{"formula": "TiAlN2", "sg": "I41/amd", "case": "interstitial Mn, an ordered alloy", "xc": "r2SCAN meta-GGA", "partial charge on manganese from Bader analysis [e]": -0.17, "Mn magnetic moment [Bohr magnetons]": 1.58, "relaxation volume ΔV_rel [Å3]": 20.2, "minimum Mn-N distance [Å]": 1.84, "minimum Mn-Al distance [Å]": 2.13, "minimum Mn-Ti distance [Å]": 2.28}
{"formula": "InAs", "sg": "F-43m", "case": "Mn on In's site at the antiphase boundary on (110), after sliding sideways from the ideal structure, charge -1", "xc": "r2SCAN meta-GGA", "manganese Bader net charge at the nearest site to the fault plane [e]": 0.84, "nearest-neighbor distance of Mn on the site nearest the fault plane [Å]": 2.508, "Q_Bader(Mn), far from the fault [e]": 0.97, "distance between Mn and its closest neighboring atom, far from the fault [Å]": 2.542}
{"formula": "single Mn atom on S-deficient freestanding monolayer 1T-HfS2, with a closest pair of S atoms removed from the top and bottom surfaces", "case": "where it lands", "xc": "r²SCAN+rVV10", "atoms-in-molecules (AIM) charge on Mn [e]": 0.14, "Hirshfeld magnetic moment of Mn [Bohr magnetons]": 3.90, "total magnetization [Bohr magnetons]": 3, "minimum Mn–S distance [Å]": 2.33, "minimum Mn–Hf distance [Å]": 2.77}
{"formula": "ZrN", "sg": "Fm-3m", "case": "Mn migration by the interstitial mechanism", "xc": "r2SCAN meta-GGA", "Bader charge on Mn in the most stable configuration [e]": 0.35, "magnetic moment of Mn in the lowest-energy state [Bohr magnetons]": 0.0, "ΔV_rel (ground state) [Å3]": 16.1, "nearest manganese-nitrogen separation in the lowest-energy state [Å]": 1.93, "nearest manganese-zirconium separation in the lowest-energy state [Å]": 2.04}